Calculated properties

- the aqueous cleavage of the Si-N bond of Si(NH2)2F-NH2 (a cluster model of silicon nitride) by acid hydrolysis with H3O⁺, 3 further explicit waters, etchant at 1 mol/L, associative path: LC-ωPBE-D3(BJ)/SMD//B3LYP-D4 (remark: this method missed its lab check; in ωB97M-V/SMD it lies below a neighboring minimum, so is no barrier from that side) ΔG of TS2 vs. separated reactants (H transfer, 25 °C) -19.5 kJ mol⁻¹, free energy of the third transition state (2 hydrogen transfers) relative to the isolated reactants at 25 °C -25.4 kJ mol⁻¹
- CCCC adsorbed on Al-terminated RuAl(100): rev-vdW-DF2 q_Bader(ads) -3.60 e, change in work function due to adsorption of one adsorbate per 1.07 nm² 0.81 eV, highest harmonic vibrational frequency of the adsorbate 1765 cm-1